DFT results

amorphous InGaO_x (In/Ga = 2/1), In atom (bonded to 6 O at 2.09 to 2.38 Å), sample 8, generated by quenching, no defect introduced | HSE06 on r²SCAN geometries (remark: such values missed their lab check, which had only other elements; a learned potential made the glass) | nuclear quadrupole interaction constant C_Q(¹¹⁵In): -215 MHz
amorphous In-Zn oxide (In:Zn = 5:1), In atom (bonded to 5 O at 2.06 to 2.20 Å), defect-free, quenched sample 7 | HSE06 on r²SCAN geometries (remark: such values missed their lab check, which had only other elements; a learned potential made the glass; the sign means little, as η is near 1) | nuclear quadrupole interaction constant C_Q(¹¹⁵In): -74 MHz
a-InGaZnO (In:Ga:Zn = 3:1:1), In atom (bonded to 6 O; 3.85 Å from the defect) at interstitial H (charge +1; as a hydroxyl; nearest metals Ga at 2.4 Å, In at 2.6 Å, In at 2.7 Å, Zn at 2.8 Å and In at 3.0 Å) | LAK on r²SCAN geometries (remark: such values missed their lab check, which had only other elements; a learned potential made the glass) | nuclear quadrupole interaction constant C_Q(¹¹⁵In): 265 MHz
a-InGaZnO (In:Ga:Zn = 4:1:1), In atom (bonded to 6 O; 3.90 Å from the defect) at an O vacancy holding one H (charge +1; as H on metal; the missing O was bonded to 4 In; nearest metals In at 2.1 Å, In at 2.3 Å, In at 2.5 Å, In at 2.6 Å and Ga at 3.3 Å) | HSE06 on r²SCAN geometries (remark: such values missed their lab check, which had only other elements; a learned potential made the glass) | nuclear quadrupole interaction constant C_Q(¹¹⁵In): -172 MHz
amorphous InGaO_x (In/Ga = 3/1), In atom (bonded to 5 O; 3.56 Å from the defect) at an O vacancy holding one H (charge +1; as H on metal; the missing O was bonded to 4 In; nearest metals In at 2.2 Å, In at 2.3 Å, In at 2.3 Å, In at 2.4 Å and In at 3.6 Å) | HSE06 on r²SCAN geometries (remark: such values missed their lab check, which had only other elements; a learned potential made the glass) | nuclear quadrupole interaction constant C_Q(¹¹⁵In): -418 MHz
a-InGaZnO (In:Ga:Zn = 2:3:1), In atom (bonded to 4 O; to 5 O without the defect; 2.75 Å from the defect) at an O vacancy holding one H (charge +1; as H on metal; the missing O was bonded to 2 In and 2 Ga; nearest metals Ga at 1.9 Å, In at 2.3 Å, Ga at 2.5 Å, In at 2.8 Å and Ga at 3.6 Å) | LAK on r²SCAN geometries (remark: such values missed their lab check, which had only other elements; a learned potential made the glass) | nuclear quadrupole interaction constant C_Q(¹¹⁵In): 204 MHz
amorphous InZnO_x (In/Zn = 2/1), In atom (bonded to 5 O; 3.78 Å from the defect) at interstitial H (charge -1; as H on metal; nearest metals Zn at 1.6 Å, Zn at 1.7 Å, In at 2.9 Å, In at 3.3 Å and Zn at 3.6 Å) | LAK on r²SCAN geometries (remark: such values missed their lab check, which had only other elements; a learned potential made the glass; usually not the lowest form at this charge; includes a lasting rearrangement of the glass) | nuclear quadrupole interaction constant C_Q(¹¹⁵In): 152 MHz
a-InGaZnO (In:Ga:Zn = 10:1:1), In atom (bonded to 6 O at 2.14 to 2.33 Å), sample 5, generated by quenching, no defect introduced | HSE06 on r²SCAN geometries (remark: such values missed their lab check, which had only other elements; a learned potential made the glass) | nuclear quadrupole interaction constant C_Q(¹¹⁵In): -146 MHz
glassy In₂O₃, In atom (bonded to 5 O at 2.06 to 2.21 Å), sample 7, generated by quenching, no defect introduced | r2SCAN (remark: such values missed their lab check, which had only other elements; a learned potential made the glass) | nuclear quadrupole interaction constant C_Q(¹¹⁵In): -188 MHz | EFG asymmetry parameter η: 0.55
amorphous In-Ga-Zn oxide (In:Ga:Zn = 3:2:1), In atom (with a share of the trapped electrons; neighbours O at 2.15, 2.23, 2.24, 2.26 and 2.61 Å; nearest metal In at 3.12 Å; 4.34 Å from the defect) at interstitial H (charge -1; as a hydroxyl; nearest metals Ga at 2.5 Å, In at 2.6 Å, Zn at 2.6 Å, Zn at 3.0 Å and In at 3.1 Å) | r2SCAN (remark: such values missed their lab check, which had only other elements; a learned potential made the glass; it may ionize in a larger cell; metals trap two of the electrons, and in HSE06 such forms are almost never as stable as charge +1; includes a lasting rearrangement of the glass) | nuclear quadrupole interaction constant C_Q(¹¹⁵In): 231 MHz | EFG asymmetry parameter η: 0.63
amorphous In-Ga-Zn oxide (In:Ga:Zn = 5:1:3), In atom (bonded to 6 O; 3.95 Å from the defect) at an O vacancy with one H 2.5 Å away (charge -1; as H on metal; the missing O was bonded to 2 In, 1 Ga and 1 Zn; the metals nearest to the vacant site are In at 1.8 Å, In at 1.9 Å, In at 2.7 Å, In at 3.3 Å and Ga at 3.6 Å) | LAK on r²SCAN geometries (remark: such values missed their lab check, which had only other elements; a learned potential made the glass; it may ionize in a larger cell; metals trap two of the electrons, and in HSE06 such forms are almost never as stable as charge +1) | nuclear quadrupole interaction constant C_Q(¹¹⁵In): -232 MHz
amorphous In-Ga-Zn oxide (In:Ga:Zn = 3:1:2), In atom (neighbours O at 2.06, 2.06, 2.11, 2.22 and 2.25 Å; nearest metal Zn at 3.11 Å; 2.53 Å from the defect) at interstitial H (charge +1; as a hydroxyl; nearest metals Zn at 2.5 Å, In at 2.5 Å, In at 2.8 Å, In at 2.9 Å and Ga at 2.9 Å) | r2SCAN (remark: such values missed their lab check, which had only other elements; a learned potential made the glass) | nuclear quadrupole interaction constant C_Q(¹¹⁵In): 325 MHz | EFG asymmetry parameter η: 0.62
a-InGaZnO (In:Ga:Zn = 2:1:3), In atom (bonded to 6 O; 3.51 Å from the defect) at an O vacancy (charge 0; the missing O was bonded to 2 In and 2 Zn; nearest metals Zn at 1.4 Å, In at 1.8 Å, Zn at 1.9 Å, In at 2.5 Å and In at 3.5 Å) | r2SCAN (remark: such values missed their lab check, which had only other elements; a learned potential made the glass; the sign means little, as η is near 1) | nuclear quadrupole interaction constant C_Q(¹¹⁵In): -80 MHz | EFG asymmetry parameter η: 0.91
amorphous In-Zn oxide (In:Zn = 1:2), In atom (bonded to 6 O; 2.74 Å from the defect) at interstitial H (charge +1; as a hydroxyl; nearest metals Zn at 2.2 Å, In at 2.5 Å, In at 2.7 Å, Zn at 2.8 Å and Zn at 2.9 Å) | LAK on r²SCAN geometries (remark: such values missed their lab check, which had only other elements; a learned potential made the glass) | nuclear quadrupole interaction constant C_Q(¹¹⁵In): -288 MHz
glassy InGaZnO₄, In atom (bonded to 6 O; 3.50 Å from the defect) at an O vacancy (charge +2; the missing O was bonded to 2 In and 2 Ga; nearest metals In at 2.2 Å, Ga at 2.3 Å, Ga at 2.4 Å, In at 2.7 Å and Ga at 3.3 Å) | r2SCAN (remark: such values missed their lab check, which had only other elements; a learned potential made the glass) | nuclear quadrupole interaction constant C_Q(¹¹⁵In): 180 MHz | EFG asymmetry parameter η: 0.70
amorphous InGaO_x (In/Ga = 1/1), In atom (bonded to 5 O; 2.55 Å from the defect) at an O vacancy holding one H (charge -1; as H on metal; the missing O was bonded to 3 In and 1 Ga; nearest metals In at 1.6 Å, Ga at 1.7 Å, In at 2.4 Å, In at 2.4 Å and Ga at 3.6 Å) | r2SCAN (remark: such values missed their lab check, which had only other elements; a learned potential made the glass; metals trap two of the electrons, and in HSE06 such forms are almost never as stable as charge +1) | nuclear quadrupole interaction constant C_Q(¹¹⁵In): -189 MHz | EFG asymmetry parameter η: 0.46
amorphous In-Zn oxide (In:Zn = 1:1), In atom (with a share of the trapped electrons; neighbours O at 2.13, 2.15, 2.23 and 2.28 Å; nearest metal Zn at 2.61 Å; 4.44 Å from the defect) at interstitial H (charge -1; as a hydroxyl; nearest metals Zn at 2.3 Å, In at 2.5 Å, Zn at 2.5 Å, Zn at 2.7 Å and In at 3.0 Å) | HSE06 on r²SCAN geometries (remark: such values missed their lab check, which had only other elements; a learned potential made the glass; it may ionize in a larger cell; metals trap two of the electrons, and in HSE06 such forms are almost never as stable as charge +1; includes a lasting rearrangement of the glass) | nuclear quadrupole interaction constant C_Q(¹¹⁵In): 280 MHz | EFG asymmetry parameter η: 0.69